First-principles data

ωB97X-D3(BJ) gives gaseous MoF5(NHMe)⁺ (doublet, cation of: pentafluoro(methylamido)molybdenum) (remark: the ion is at best metastable) a shortest Mo–F bond length (central atom to ligand) of 1.776 Å, a longest Mo(center)–F(ligand) distance of 1.796 Å, a Mo–N distance of 2.182 Å, a smallest angle between two Mo–F bonds at the same Mo atom of 88 deg, a θ_max(F–Mo–F) of 163 deg and a smallest F–Mo–N valence angle of 81 deg.
ωB97X-D3(BJ) predicts that gaseous MoF4(NH2)⁻ (triplet, anion of: amidotetrafluoromolybdenum) has a shortest Mo–F bond length (central atom to ligand) of 1.897 Å, a longest Mo(center)–F(ligand) distance of 1.994 Å, a Mo–N distance of 1.912 Å, a smallest angle between two Mo–F bonds at the same Mo atom of 91 deg, a θ_max(F–Mo–F) of 177 deg and a smallest F–Mo–N valence angle of 89 deg.